compound & symmetry & case & method & computed band gap of the perfect crystal [eV] \\
\hline
beryllium telluride & F$\bar{4}$3m & intrinsic stacking fault on (111), image separation of 46 Å & HSE06 on r2SCAN geometries & 2.690 \\